| crystal | case | theory | remark | result |
|---|---|---|---|---|
| gaseous GeMeEt | name: ethyl(methyl)germanium | ωB97M-V//ωB97X-D3(BJ) | - | change in cation energy upon geometry optimization from the neutral structure -0.43 eV; energy change of the anion on relaxation from the neutral geometry -0.09 eV |
| gaseous CrOBr3 | name: tribromooxochromium | ωB97M-V//ωB97X-D3(BJ) | a ground state's spin is unsure | change in cation energy upon geometry optimization from the neutral structure -0.30 eV |
| gaseous CuH(acac) | name: (acetylacetonato)hydridocopper | ωB97M-V//ωB97X-D3(BJ) | - | E(cation, rearranged minimum) − E(cation, neutral geometry) -2.62 eV; energy change of the anion on relaxation from the neutral geometry -0.42 eV |
| gaseous Ta(NtBu)F2 | name: (tert-butylimido)difluorotantalum | ωB97M-V//ωB97X-D3(BJ) | - | change in cation energy upon geometry optimization from the neutral structure -0.47 eV; energy change of the anion on relaxation from the neutral geometry -0.03 eV |